Computed values

Calculations on interstitial hydrogen near the interface between amorphous HfO2 and the underlying amorphous In3GaZn2O8 (5.6 Å into the amorphous HfO2 from interface 2, bonded to 1 Hf + 1 O at charge +1, bonded to 2 Hf at charge -1) with DFT (r2SCAN) (remark: one site in one model; shallow levels aren't counted) yield a stable defect charge from VBM to CBM of amorphous In3GaZn2O8 of 1 e.